| Crystal | Symmetry | Functional | Remark | Result |
|---|---|---|---|---|
| FrSm2CuS4 | Cmcm | hybrid DFT (HSE06) | 4f levels left out | calculated electronic band gap 1.8 eV |
| TaRhPd6 | No. 139 | DFT (r2SCAN) | - | shear modulus 82.0 GPa; Young modulus 217 GPa; Poisson coefficient 0.32; crystallographic density Dx 12.8 g cm⁻³; bulk modulus −V(∂P/∂V) 206 GPa; universal anisotropy index A^U 0.72 |
| YCr3(BO3)4 (yttrium chromium borate) | No. 155 | r2SCAN+U | - | density-of-states mass of conduction electrons 2.5 mₑ; effective density of states in the conduction band at 300 K 1e+20 cm^-3; gap to the next-higher conduction band in the same spin channel 0.03 eV; energy separation to the opposite-spin conduction band minimum 0.76 eV; valence-band hole effective mass 3.7 mₑ; density-of-states mass md* for holes 3.2 mₑ |
| Ti2Ta4W3 | P-3m1 | DFT (r2SCAN) | - | abs(m_spin) on Ti (SOC) 0.58 Bohr magnetons |
| BaSr4Zn5 | P4/mmm | DFT (r2SCAN) | - | shortest Sr–Zn distance 3.35 Å; shortest Ba–Zn distance 3.51 Å |
| Rb6NiSi2O8 | No. 2 | r2SCAN+U | - | E_hull 23 meV atom⁻¹; crystallographic density Dx 3.92 g cm⁻³ |
| Ba2CdAmO6 | No. 225 | DFT (r2SCAN) | - | shortest Am–O distance 2.05 Å; shortest Cd–O distance 2.24 Å; shortest Ba–O distance 3.03 Å |
| KAcCu2H6 | No. 15 | hybrid DFT (HSE06) | - | calculated electronic band gap 2.1 eV |